{"formula": "ordered Mg0.25Zn0.75O", "sg": "P3m1", "case": "under biaxial strain of +0.8% in the (0001) plane", "xc": "PBEsol+D3", "electron band mass [m₀]": 0.21}
{"formula": "Al3As2Sb", "sg": "P3m1", "case": "-1.5% uniaxial strain along [0001]", "xc": "PET-MAD-S 1.6 (machine-learned potential)", "remark": "without LO-TO splitting", "highest Γ-point phonon frequency [cm-1]": 375}
{"formula": "LiBiO3", "sg": "R-3", "xc": "HSE06@PBE", "calculated Eg (direct) [eV]": 2.572, "lab value": "LiBiO3 (Pccn): optical gap 1.7 eV (diffuse reflectance)"}
{"formula": "Zn2CdMg3Se6", "sg": "P3m1", "xc": "MACE-MPA-0 (machine-learned potential)", "cell volume per atom [Å^3/atom]": 26.5}